Computed values

compound & case & theory & remark & result \\
\hline
low-density a-InGaZnO$_{4}$ (ρ = 5.24 g/cm³) & Zn atom (bonded to 4 O; 2.52 Å from the defect) at interstitial H (charge -1; as a hydroxyl; nearest metals Ga at 2.4 Å, Zn at 2.5 Å, Ga at 3.1 Å, Ga at 3.6 Å and Zn at 3.6 Å) & HSE06 on r2SCAN geometries & such values missed their lab check; a learned potential made the glass; it may ionize in a larger cell; metals trap two of the electrons, and in HSE06 such forms are almost never as stable as charge +1; includes a lasting rearrangement of the glass & C_Q(⁶⁷Zn) 20.6 MHz \\
amorphous multicomponent oxide with In, Ga and Zn cations in a mole ratio of 1:1:2 & Zn atom (bonded to 3 O; to 4 O without the defect; 2.57 Å from the defect) at an O vacancy holding two H (charge 0; as two H on metals; the missing O was bonded to 1 In and 3 Zn; nearest metals Zn at 1.8 Å, In at 2.1 Å, Zn at 2.1 Å, Zn at 2.6 Å and Zn at 3.5 Å) & LAK on r2SCAN geometries & such values missed their lab check; a learned potential made the glass & C_Q(⁶⁷Zn) 49.5 MHz \\
amorphous In-Zn oxide (In:Zn = 1:3) & Zn atom (bonded to 4 O at 1.89 to 2.03 Å), defect-free, quenched sample 2 & LAK on r2SCAN geometries & such values missed their lab check; a learned potential made the glass & C_Q(⁶⁷Zn) 18.4 MHz \\
amorphous multicomponent oxide with In, Ga and Zn cations in a mole ratio of 5:1:6 & Zn atom (bonded to 4 O at 1.98 to 2.08 Å), defect-free, quenched sample 4 & r²SCAN & such values missed their lab check; a learned potential made the glass & C_Q(⁶⁷Zn) 12.6 MHz; quadrupolar asymmetry parameter η$_{Q}$ 0.06 \\
amorphous multicomponent oxide with In, Ga and Zn cations in a mole ratio of 4:2:3 & Zn atom (neighbours O at 1.92, 1.94 and 1.96 Å; H at 1.70 Å; nearest metal Ga at 2.95 Å; 1.7 Å from the defect) at an O vacancy holding one H (charge -1; as H on metal; the missing O was bonded to 2 In and 1 Zn; nearest metals In at 1.7 Å, In at 2.1 Å, Zn at 2.1 Å, In at 3.4 Å and In at 3.5 Å) & r²SCAN & such values missed their lab check; a learned potential made the glass; metals trap two of the electrons, and in HSE06 such forms are almost never as stable as charge +1 & C_Q(⁶⁷Zn) 24.6 MHz; quadrupolar asymmetry parameter η$_{Q}$ 0.68 \\
a-In-Zn-O (cation ratio In:Zn = 1:2) & Zn atom (bonded to 4 O; 3.97 Å from the defect) at an O vacancy holding two H (charge +2; as one H on metal and a hydroxyl; the missing O was bonded to 2 In and 2 Zn; nearest metals Zn at 1.9 Å, In at 2.0 Å, In at 2.3 Å, Zn at 3.0 Å and Zn at 3.5 Å) & HSE06 on r2SCAN geometries & such values missed their lab check; a learned potential made the glass & C_Q(⁶⁷Zn) 16.4 MHz \\
a-Ga-Zn-O (cation ratio Ga:Zn = 1:5) & Zn atom (bonded to 4 O; 2.97 Å from the defect) at interstitial H (charge +1; as a hydroxyl; nearest metals Zn at 2.4 Å, Zn at 2.6 Å, Zn at 2.6 Å, Zn at 3.0 Å and Ga at 3.0 Å) & HSE06 on r2SCAN geometries & such values missed their lab check; a learned potential made the glass; the sign means little, as η is near 1 & C_Q(⁶⁷Zn) 19.6 MHz \\
amorphous In-Ga-Zn oxide (In:Ga:Zn = 1:3:2) & Zn atom (bonded to 4 O; 2.50 Å from the defect) at interstitial H (charge +1; as a hydroxyl; nearest metals Zn at 2.4 Å, Zn at 2.5 Å, In at 2.6 Å, Zn at 2.7 Å and Zn at 3.0 Å) & r²SCAN & such values missed their lab check; a learned potential made the glass & C_Q(⁶⁷Zn) -20.6 MHz; quadrupolar asymmetry parameter η$_{Q}$ 0.84 \\